Computed values

initially bare Pt(111), after adsorbing 3.7 Cl per nm², 0.80 nm² cell by r2SCAN+rVV10 (remark: from a provisional projection; r2SCAN+rVV10's magnetism here may be an artefact) -> initial-state average ICOHP of the back bonds to Pt left unbroken, for surface Pt that gains 1 added Cl neighbors -1.08 eV, bond-averaged ICOHP for intact back bonds from surface Pt with 1 added Cl to neighboring Pt, after modification -1.00 eV